Simulation summary

Within r2SCAN with spin–orbit coupling, positive charge carriers (holes) in La3NbO7 (Cmcm) is found to have a Seebeck coefficient at 300 K and a carrier concentration of 1e+18 cm⁻³ of 624 uV/K, a Seebeck coefficient at 300 K and a carrier concentration of 1e+19 cm⁻³ of 426 uV/K, a Seebeck coefficient at 300 K and a carrier concentration of 1e+20 cm⁻³ of 232 uV/K and a Seebeck coefficient at 300 K and a carrier concentration of 1e+21 cm⁻³ of 77 uV/K.
Within r²SCAN, K3Cu3As2 (R-3m) is found to have a frequency of the highest polar LO mode of 298 cm-1.